Calculated properties

Crystal & Space group & Functional & Volume [Å³ per atom] \\
\hline
rhombohedral BiAlO3 & R3c & HSE06 & 11.1 \\
Cd$_{3}$Zn$_{2}$TeS$_{4}$ & Imm2 & r2SCAN+rVV10 & 24.0 \\
La$_{8}$Cu$_{7}$NbO$_{24}$ & Pm$\bar{3}$m & r2SCAN+U & 11.7 \\
CaHf$_{2}$Ir$_{3}$ & P$\bar{3}$m1 & r²SCAN & 18.0 \\